Simulation summary

According to RPBE + defect scattering theory, substitutional lead in cubic Mo (space group Im-3m, #229) has a specific residual resistivity (dilute limit) of 7.09 μΩ cm per at.%.

At the r²SCAN+rVV10 level, wurtzite AlN with In on 50% of the cation sites (stress-free, one quasi-random Al24In24N48 cell) shows a longitudinal bulk acoustic wave velocity along the c axis, open circuit of 7.58 km/s.

According to optB88-vdW//r²SCAN+rVV10, MoO2Cl2 adsorbed on a full inhibitor layer of butyl(dimethylamino)dimethylsilane (bound by SiMe2(nBu)(NMe2) + H* → SiC6H15* + C2H7N; 2.1 per nm²) on amorphous SiO2 with 4.1 OH per nm² (1.45 nm² cell) (remark: not checked against measurements; one patch of a glass that a learned potential made; the slab has a lower form) has a ΔE_ads for the molecularly adsorbed state (negative = stable) of -0.68 eV.

According to DFT-HSE06, silicon-site iron in 4H-SiC (ground-state configuration in each charge state) (remark: not checked against measurements) has a change in defect formation energy at -1.5% volumetric strain under hydrostatic deformation, charge state 0 of 71 meV, a change in defect formation energy at +1.5% volumetric strain under hydrostatic deformation, charge state 0 of -72 meV, a strain-induced shift in formation energy under -2% in-plane biaxial strain on (001), charge state q = 0 of 81 meV, a strain-induced shift in formation energy under +2% in-plane biaxial strain on (001), charge state q = 0 of -129 meV, a change in defect formation energy at -1% strain under uniaxial stress along [100] for charge state 0, most favorable orientation of -35 meV and a change in defect formation energy at +1% strain under uniaxial stress along [100] for charge state 0, most favorable orientation of -72 meV.

According to RPBE//r²SCAN+rVV10, the reaction SiH4(g) + H* → SiH3* + H2(g) (exchange with a surface group; the molecule's H atom bonds to the surface group's H atom, and the rest of the molecule stays on the surface) at a surface N adatom on H-passivated AlN(0001) (2×2) surface with N adatoms (lateral cell area of 1.00 nm²) (remark: not checked against measurements) has a ΔE_ads before reaction (negative if bound) of 0.11 eV.

At the r²SCAN+rVV10 level, monoclinic Hf0.5Zr0.5O2 (P21/c) (film constrained in plane to the (101) net of the polar phase, biaxially strained by -3%, own lowest-energy orientation, alloy modeled by one Hf16Zr16O64 SQS) (remark: the monoclinic phase is strongly distorted) shows a mean BEC of Hf of 5.26 e, a mean BEC of Zr of 5.33 e and a mean BEC of O of -2.65 e.

According to LAK on r²SCAN geometries, an O atom (bonded to 2 Ga and 1 Zn; 3.11 Å from the defect) at an O vacancy holding one H (charge -1; as H on metal; the missing O was bonded to 1 Ga and 2 Zn; nearest metals Zn at 1.3 Å, Zn at 1.6 Å, Ga at 1.7 Å, In at 3.1 Å and Zn at 3.5 Å) in low-density non-crystalline InGaZnO4 (mass density 5.24 g/cm³) (remark: such values missed their lab check; a learned potential made the glass; metals trap two of the electrons, and in HSE06 such forms are almost never as stable as charge +1) has a ¹⁷O QCC (C_Q) of 3.42 MHz.

At the r²SCAN+rVV10 level, the reaction O-H* + SiMe3(NMe2) → O-SiMe3* + HNMe2 (first ligand exchange) on hydroxylated (001) surface of monoclinic HfO2, bearing 7.6 bridging OH groups per square nanometre (lateral cell area of 1.06 nm²) shows a transition-state interatomic distance of the H–N bond made in the reaction of 1.03 angstrom, a transition-state interatomic distance of the Si–O bond made in the reaction of 2.07 angstrom, a d(O–H) at the TS (bond cleaved) of 2.06 angstrom, a d(Si–N) at the TS (bond cleaved) of 1.92 angstrom and a lower bound on the size of the imaginary frequency along the reaction coordinate at the TS of 41 1/cm.

According to HSE06-D3(BJ)//r²SCAN+rVV10, the etch step (*N)2SiF2 + HF(g) → (*N)SiF3 + *NH (HF breaking the Si-N back bond, with a neighbouring group of the surface as the proton's relay; once the site has reacted with 1 HF) on amorphous Si3N4 with 4.3 NH2 and 4.3 NH per nm² (at the Si that starts bonded to F at 1.59, F at 1.60, N at 1.72 and N at 1.73 Å, whose 1.73 Å bond breaks, 1.16 nm² cell) (remark: one patch of a glass that a learned potential made; one site of one small amorphous model; the surface is metastable, as it has a lower form) has a calculated band gap of the thin slab before the reaction step, including surface states of 4.62 eV, a HOMO level of the slab before the etch step (E_vac = 0) of -5.64 eV and a slab LUMO energy vs. vacuum before the reaction step of -1.02 eV.

At the DFT (LDA) level, Co at the (11-24)[1-100] symmetric tilt grain boundary in hcp Ru (occupying Ru lattice sites, 1.55 solutes per nm²) (remark: the functionals differ on the solute's moment) shows a magnetic moment at the Co solute site of 0.00 Bohr magnetons.

At the harmonic transition-state theory on RPBE//rev-vdW-DF2 level, dissociation of adsorbed PtI2 into adsorbed PtI and an adsorbed I atom on Si-terminated PtSi(011) (axes b < a < c) shows a log10(k1/s⁻¹), forward step, T = 200 °C of 10.7, a log10(k1/s⁻¹), forward step, T = 300 °C of 11.0, a log10(k1/s⁻¹), forward step, T = 400 °C of 11.2 and a log10 of the reverse rate constant in s⁻¹ at 300 °C, per site at unit coverages of 6.6.

According to r²SCAN+rVV10, one indium atom on free-standing monolayer 1H-MoS2 with oxygen in place of one sulfur of the upper face (remark: not checked against measurements) has an activation energy for passing through the sheet from above, starting from the landing site of 6.87 eV and an out-of-plane diffusion barrier across the sheet from the bottom side, from the landing site of 6.44 eV.